Computed values

| Formula | Space group | Case | Method | Longest distance from P to its first shell of neighbours [Å] | Mean transverse strain [%] |
|---|---|---|---|---|---|
| B5Al3PSb7 | Pmm2 | -2.4% uniaxial strain along [100] | r2SCAN meta-GGA | 2.022 | 0.532 |